DFT results

- reactant complex (RC) of the protolysis Ti(OH)$_{2}$I$_{2}$(g) + H$_{2}$O(g) → Ti(OH)$_{3}$I(g) + HI(g), singlet: ωB97X-D3(BJ) separation of the hydrogen and iodine atoms between which the reaction forms a bond 2.75 angstrom, Mayer bond order of the H–I bond formed in the reaction 0.04